{"compound": "Sr2PdGa", "space_group": "R3m", "method": "optB86b-vdW", "calculated Eg [eV]": 0.0}